DFT results

At the transition-state theory on optB88-vdW//r2SCAN+rVV10 level, H2 adsorbed on methylated amorphous SiO2 (a model of SiOCH), with 2.8 Si-CH3 and 1.4 OH per nm², carrying the product of Mo(CO)6 → Mo(CO)5* + CO (1.45 nm² cell, gas at 10 Pa) (remark: not checked against measurements; one patch of a glass that a learned potential made; the slab may have a lower form) shows a log10 of the equilibrium fractional coverage by the intact molecule, ignoring reactions (250 °C) of -6.7.
According to transition-state theory on r2SCAN+rVV10, tricarbonyl(cycloheptatriene)molybdenum adsorbed on a full inhibitor layer of 3-hexyne (bound by hexyne → C6H9* + ½ H2; 2.8 per nm²) on bare TiN(100) (1.78 nm² cell, gas at 10 Pa) (remark: not checked against measurements; with estimated vibrations) has a log10 of the equilibrium fractional coverage by the intact molecule, ignoring reactions (250 °C) of -8.4.
According to transition-state theory on rev-vdW-DF2//r2SCAN+rVV10, SiH3Cl adsorbed on amorphous HfO2 with 6.7 OH per nm² (1.19 nm² cell, gas at 10 Pa) (remark: not checked against measurements; one patch of a glass that a learned potential made) has a log10 of the equilibrium fractional coverage by the intact molecule, ignoring reactions (250 °C) of -8.7.
At the transition-state theory on rev-vdW-DF2//r2SCAN+rVV10 level, (tert-butylimido)tris(dimethylamido)tantalum adsorbed on a full inhibitor layer of aniline (bound by aniline → C6H6N* + ½ H2; 2.7 per nm²), less one molecule per cell, on clean (110) surface of tungsten (1.48 nm² surface unit cell, gas-phase pressure of 10 Pa) (remark: not checked against measurements; its electronic state is in doubt; with estimated vibrations) shows a log10 of the equilibrium fractional coverage by the intact molecule, ignoring reactions (250 °C) of -7.0.